Computed values

We ran DFT-HSE06 on PtGeS (space group No. 198) and found that its computed E_gap is 1.53 eV.
We ran r2SCAN0 on sodium magnesium fluoride (Na2MgF4) (space group No. 139) and found that its computed E_gap is 9.58 eV.
When lithium manganese arsenide (Li3MnAs2) (space group No. 72) is calculated with DFT-PBE, the mass per unit volume is 3.50 g/cc, the E_compound − E_competing phases is 53 meV/atom, the cohesive energy (E_coh) is 2.96 eV per atom and the total density of states (TDOS) at EF is 0.23 per eV per atom.
When Li2SrIr3 (space group P6/mmm) is calculated with DFT-r2SCAN, the maximum local magnetic moment is 0.68 Bohr magnetons, the spontaneous magnetization is 0.00 T, the magnitude of the spin polarization at the Fermi level is 0.0 % and the energetic preference for ferromagnetism over the lowest-lying alternative ordering is -6 meV per magnetic atom.
When TaNi8 (space group I4/mmm) is calculated with DFT-r2SCAN, the formation energy per atom is -0.13 eV per atom.
We ran DFT-r2SCAN on strontium cobalt iron oxide (SrCoFeO4) (space group No. 9) and found that its net magnetic moment μ is 0.14 Bohr magnetons per atom.
When intermetallic URhGa5 (space group No. 123) is calculated with DFT-r2SCAN, the maximum local magnetic moment is 2.21 Bohr magnetons, the spontaneous magnetization is 0.00 T, the magnitude of the spin polarization at the Fermi level is 0.0 % and the energetic preference for ferromagnetism over the lowest-lying alternative ordering is -95 meV per magnetic atom.
When RaAs2O6 (space group No. 227) is calculated with DFT-r2SCAN, the mean atomic volume is 12.1 Å³/atom.
We ran DFT-HSE06 on beryllium zirconium nitride (BeZrN2) (space group No. 62) and found that its computed Eg^dir is 3.04 eV.
When rubidium ytterbium bromide (RbYbBr3) (space group No. 62) is calculated with DFT-HSE06, the computed E_gap is 3.06 eV.
We ran DFT-HSE06 on magnesium fluorosilicate (space group No. 225) and found that its computed E_gap is 10.04 eV.
When MnPd2N (space group I4/mmm) is calculated with DFT-PBE, the net magnetic moment μ is 0.79 Bohr magnetons per atom.
We ran DFT-r2SCAN on intermetallic MgNiZn2 (space group No. 216) and found that its mean atomic volume is 13.7 Å³/atom.
We ran r2SCAN+U on Sr2Co3O8 (space group P-1) (remark: the magnetic order is undecided) and found that its maximum local magnetic moment is 0.92 Bohr magnetons, its spontaneous magnetization is 0.00 T and its energetic preference for ferromagnetism over the lowest-lying alternative ordering is -5 meV per magnetic atom.
We ran r2SCAN+U on BeMo2O4 (space group Ima2) and found that its net magnetic moment μ is 0.00 Bohr magnetons per atom.
When thorium molybdenum boride (ThMoB4) (space group No. 65) is calculated with DFT-r2SCAN, the net magnetic moment μ is 0.06 Bohr magnetons per atom.